Computed values

r²SCAN+rVV10 predicts that Ho(OH)₂Cl (P2₁/m, #11) has a mean Ho on-site force constant of 231 N/m, a mean O on-site force constant of 390 N/m, a mean H on-site force constant of 275 N/m and a mean Cl on-site force constant of 67 N/m.
r²SCAN with spin–orbit coupling predicts that holes in RuMo2Se4 (P-1) (remark: The undoped crystal's own electrons and holes change the coefficient by 10 μV/K or more up to 10¹⁸ per cm³ at 600 K and up to 10¹⁹ at 900 K, and the second set's often at heavier doping and lower temperature too. Those values, of which some even have their sign reversed, hang on the gap, and on giving electrons and holes the same relaxation time. r2SCAN usually makes a gap too narrow. HSE06 gives these bands a gap of 0.85 eV) has a Seebeck coefficient α for a doping density of 1e+18/cm³ at 300 K of 480 uV/K, a Seebeck coefficient α for a doping density of 1e+19/cm³ at 300 K of 287 uV/K, a Seebeck coefficient α for a doping density of 1e+20/cm³ at 300 K of 124 uV/K and a Seebeck coefficient α for a doping density of 1e+21/cm³ at 300 K of 55 uV/K.
r2SCAN meta-GGA gives dysprosium orthoaluminate (DyAlO₃) (Pnma, #62) a highest polar LO phonon frequency of 759 cm^-1.
r2SCAN meta-GGA predicts that Ag₂ZrF₆ (P4₂/mnm, #136) has a computed energy band gap of 2.82 eV.
r²SCAN+U predicts that β-uranium(V,VI) oxide has a highest phonon frequency ω_max of 854 cm^-1, a highest LO phonon frequency at Γ of 853 cm^-1, a DOS-weighted average phonon frequency ωav of 295 cm^-1, a Debye temperature from the mean phonon frequency of 565 K, a largest gap in the phonon spectrum of 0 cm^-1 and a zero-point energy of 54.8 meV/atom.
r2SCAN meta-GGA predicts that SmRhO₃ (Pnma, #62) (temperature: 600 K) has a lattice thermal conductivity (κl) along [100] of 4.2 W/mK, a κph ∥ b of 3.3 W/mK and a c-axis lattice thermal conductivity of 3.3 W/mK.
r2SCAN meta-GGA predicts that AuCd-type MoIr has an rms vibrational amplitude of Mo in the a direction at 298 K of 0.055 Å, a root-mean-square displacement of molybdenum atoms along b at 298 K of 0.052 Å, an rms vibrational amplitude of molybdenum in the c direction at 298 K of 0.049 Å, an rms vibrational amplitude of Ir in the a direction at 298 K of 0.050 Å, a root-mean-square displacement of iridium atoms along b at 298 K of 0.045 Å and an rms vibrational amplitude of iridium in the c direction at 298 K of 0.050 Å.
r2SCAN meta-GGA predicts that HfPd₅Si (P4/mmm, #123) has a pressure coefficient of the highest-frequency mode of 3.9 cm-1/GPa, a Grüneisen parameter of the highest-frequency mode of 2.13, a lowest Grüneisen parameter among modes from 50 cm-1 upward of 1.8 and a K of 188 GPa.
r²SCAN+rVV10 and r²SCAN gives silver indium ditelluride (AgInTe₂) (Pna2₁, #33) (remark: signs depend on the cell's orientation) a piezoelectric polarisation per unit strain, e15 of 0.06 C/m², a piezoelectric polarisation per unit strain, e24 of 0.06 C/m², a piezoelectric polarisation per unit strain, e31 of 0.10 C/m², a piezoelectric polarisation per unit strain, e32 of 0.10 C/m² and a piezoelectric polarisation per unit strain, e33 of -0.11 C/m².
r2SCAN meta-GGA predicts that SrMn2S4 (Fdd2) (at 600 K) has a phonon thermal conductivity (κph) of 1.3 W/mK, an isotopically pure lattice thermal conductivity of 1.3 W/mK, a lattice thermal conductivity including grain-boundary scattering (100 nm grains) of 1.0 W/mK, a lattice heat diffusivity of 0.69 mm²/s, a volumetric heat capacity at constant volume of 1.84 MJ/(m³ K) and a heat-capacity-weighted anharmonic linewidth-to-frequency ratio in percent of 4.5.
HSE06 with spin–orbit coupling predicts that n-type conduction in LiBaBS₃ (P2₁/c, #14) has a Seebeck coefficient α for a doping density of 1e+18/cm³ at 900 K of -607 uV/K, a Seebeck coefficient α for a doping density of 1e+19/cm³ at 900 K of -409 uV/K, a Seebeck coefficient α for a doping density of 1e+20/cm³ at 900 K of -220 uV/K and a Seebeck coefficient α for a doping density of 1e+21/cm³ at 900 K of -87 uV/K.
r²SCAN+U gives NiAs₂O₆ (P3̄1m, #162) a mean vibrational wavenumber of the Ni sublattice of 195 cm^-1, a mean vibrational wavenumber of the As sublattice of 325 cm^-1 and a mean vibrational wavenumber of the O sublattice of 534 cm^-1.
r²SCAN+rVV10 predicts that BaGeP2 (I-42d) (at 300 K) has a lattice thermal conductivity κL of an individual 100 nm crystallite along the a axis of 1.4 W/mK, a b-axis κph within one 100 nm crystallite of 1.4 W/mK and a lattice thermal conductivity along the c axis within a single 100 nm grain of 0.89 W/mK.
r²SCAN+U gives Na₃Co(CO₃)₂Cl (Fd3̄, #203) (temperature: 300 K) a 50% thermal conductivity accumulation frequency at 100 nm grain size of 50 cm^-1 and a 90% thermal conductivity accumulation frequency at 100 nm grain size of 152 cm^-1.
r2SCAN meta-GGA gives rubidium pentafluoroantimonate(III) (Rb₂SbF₅) (Cmcm, #63) a frequency of the most intense IR-active phonon of 353 cm^-1, an intensity of the strongest infrared line of 502 km/mol, an infrared intensity sum of 1727 km/mol and a highest polar LO phonon frequency of 559 cm^-1.
r²SCAN+rVV10 gives Sr₅P₄ (Cmce, #64) (temperature: 300 K) a median mean free path of heat carriers of 35 nm, a thermal-conductivity-weighted median phonon group velocity of 2.6 km s⁻¹ and a κ-weighted median phonon relaxation time of 13 ps.